| Crystal | Symmetry | Method | Result |
|---|---|---|---|
| CaH₄I₂O₁₀·4H₂O | C2/c | r2SCAN+SOC | spin-splitting energy ΔE (VB) 0.00 meV; α (VB spin splitting) 0.00 eV Å; conduction-band spin splitting Δc 0.00 meV; spin-splitting strength α in the conduction band 0.00 eV Å |
| MnGe3Cl8 | P1 | r2SCAN+U+rVV10 | net magnetic moment μ 0.00 μB/atom |
| Nb2V2CoNi | Amm2 | DFT-r2SCAN | n(Ni 3d) per atom summed over filled states 8.8; mean energy of the filled nickel 3d states measured from the Fermi level -2.47 eV |
| ZnInCrS₄ | Imma | DFT-r2SCAN | second-order elastic constant C11 146 GPa; second-order elastic constant C12 42.3 GPa; second-order elastic constant C13 64.5 GPa; second-order elastic constant C22 143 GPa; second-order elastic constant C23 67.9 GPa; second-order elastic constant C33 127 GPa |